WC gives ordered CdSe0.5Te0.5 (space group P-4m2) (+3% (001) biaxial strain) a lowest zone-center optical phonon frequency (negative if imaginary) of 38.66 cm⁻¹.

MACE-MPA-0 (machine-learned potential) gives Ir2N (space group Fm-3m) a lowest zone-center optical phonon frequency (negative if imaginary) of -431.3 cm⁻¹.

PBEsol gives Al4As2PSb (space group R3m) a lowest zone-center optical phonon frequency (negative if imaginary) of 47.02 cm⁻¹.

PET-OMAD-S (machine-learned potential) predicts that ScMg2TaS6 (space group Fm-3m) has a lowest zone-center optical phonon frequency (negative if imaginary) of -210.6 cm⁻¹.

PBEsol gives zirconium(IV) silicate (ZrSiO4) (space group F-43m) a lowest zone-center optical phonon frequency (negative if imaginary) of 48.67 cm⁻¹ and a mean electronic dielectric constant ε_∞ of 2.317. Measurements on ZrSiO4 (phase not stated) find an electronic permittivity of 3.8 (refractive index squared).

r2SCAN gives CNTiV (space group P4/mmm) a lowest zone-center optical phonon frequency (negative if imaginary) of 251.2 cm⁻¹.

PBE gives ordered Sc0.5Al0.5N (space group P4/mmm) a lowest zone-center optical phonon frequency (negative if imaginary) of 137.2 cm⁻¹.

AM05 gives zinc silicon nitride (ZnSiN2) (space group R3m) a lowest zone-center optical phonon frequency (negative if imaginary) of 158.5 cm⁻¹.

RPBE predicts that dilithium oxide (Li2O) (space group Pn-3m) has a lowest zone-center optical phonon frequency (negative if imaginary) of 46.67 cm⁻¹.

SevenNet-0 (machine-learned potential) predicts that cadmium(II) telluride (CdTe) (-2% (001) biaxial strain) has a lowest zone-center optical phonon frequency (negative if imaginary) of 128.8 cm⁻¹.

PBEsol predicts that H6Mg2Os (space group Fm-3m) (+1.5% (111) biaxial strain) has a lowest zone-center optical phonon frequency (negative if imaginary) of 163.3 cm⁻¹, a mean electronic dielectric constant ε_∞ of 5.191, a directionally averaged long-wavelength refractive index of 2.279 and a Δn (n_e − n_o) of -0.007.

PBE predicts that C2SiTi (space group P6_3mc) has a lowest zone-center optical phonon frequency (negative if imaginary) of 81.90 cm⁻¹.

PET-OMat-S (machine-learned potential) gives Co3Ni3W2 (space group Pmmm) a lowest zone-center optical phonon frequency (negative if imaginary) of 114.5 cm⁻¹.

r2SCAN predicts that Sn2PbSi (space group P21/m) has a lowest zone-center optical phonon frequency (negative if imaginary) of 25.89 cm⁻¹.

LDA gives dinickel silicide (Ni2Si) (space group Fm-3m) a lowest zone-center optical phonon frequency (negative if imaginary) of 254.5 cm⁻¹.

PET-OMat-S (machine-learned potential) predicts that lead(II) titanate (PbTiO3) (space group R3m) has a lowest zone-center optical phonon frequency (negative if imaginary) of 59.42 cm⁻¹.

PBEsol predicts that AlCu2GaO4 (space group P-3m1) (ε_biax = +3.6% in the (10-10) plane, all other strains zero) has a lowest zone-center optical phonon frequency (negative if imaginary) of 72.98 cm⁻¹.

PBE+D3(BJ) gives MoO2S2W (space group P-6m2) a lowest zone-center optical phonon frequency (negative if imaginary) of 24.63 cm⁻¹.

LDA gives potassium metaniobate (KNbO3) (space group Pm-3m) a lowest zone-center optical phonon frequency (negative if imaginary) of -135.7 cm⁻¹.

PBEsol gives S2SeZn3 (space group P3m1) a lowest zone-center optical phonon frequency (negative if imaginary) of 57.05 cm⁻¹, a mean electronic dielectric constant ε_∞ of 6.505 and a directionally averaged long-wavelength refractive index of 2.550.

PBE predicts that an isolated sheet of carbon (C) (uniaxially strained in-plane by -0.5%, normal to a shortest lattice vector) has a lowest zone-center optical phonon frequency (negative if imaginary) of 874.4 cm⁻¹.

PBEsol gives Ge3N8SiSn2 (space group Cm) (+1.5% (001) biaxial strain) a lowest zone-center optical phonon frequency (negative if imaginary) of 121.0 cm⁻¹.

SevenNet-l3i5 (machine-learned potential) predicts that CuGa5Se8 (space group F-43m) (keeping the CuAl5Se8 lattice) has a lowest zone-center optical phonon frequency (negative if imaginary) of 32.51 cm⁻¹.

PBE predicts that cubic calcium metastannate has a lowest zone-center optical phonon frequency (negative if imaginary) of -138.4 cm⁻¹ and a mean electronic dielectric constant ε_∞ of 4.250.

PET-OMAD-S (machine-learned potential) predicts that GaIn2Se3 (space group P-3m1) has a lowest zone-center optical phonon frequency (negative if imaginary) of 62.30 cm⁻¹.

vdW-DF-C09 gives CGe3 (space group P3m1) a lowest zone-center optical phonon frequency (negative if imaginary) of 77.39 cm⁻¹.

PW91 gives CaO6Sn2Sr (space group Fm-3m) a lowest zone-center optical phonon frequency (negative if imaginary) of -219.1 cm⁻¹.

SevenNet-l3i5+D3(BJ) (machine-learned potential) gives calcium hydride bromide (CaHBr) (space group P4/nmm) (+1% (001) biaxial strain) a lowest zone-center optical phonon frequency (negative if imaginary) of 82.23 cm⁻¹.

MACE-MPA-0 (machine-learned potential) predicts that Co6MgSi6 (space group P6/mmm) has a lowest zone-center optical phonon frequency (negative if imaginary) of -51.96 cm⁻¹.

PBE+D3(BJ) predicts that InGaSe2 (space group R3m) (+2% biaxial strain in the (0001) plane) has a lowest zone-center optical phonon frequency (negative if imaginary) of 45.57 cm⁻¹.

SevenNet-l3i5 (machine-learned potential) predicts that Ba3O9Pb2Ta (space group P4/mmm) has a lowest zone-center optical phonon frequency (negative if imaginary) of -224.4 cm⁻¹.

GFN1-xTB (tight binding) gives h-BN (space group P63/mmc) (+1.6% uniaxial strain along [1-100]) a lowest zone-center optical phonon frequency (negative if imaginary) of 18.93 cm⁻¹.